With SevenNet-l3i5 (machine-learned potential), we obtain for AlSc₃O₆ in R3, rhombohedral a lowest zone-center optical phonon frequency (negative if imaginary) of 198.9 cm-1. Calculations on PuTl₂Cl₆ in P3̄m1, trigonal with DFT-PBEsol yield a lowest zone-center optical phonon frequency (negative if imaginary) of -50.07 cm-1.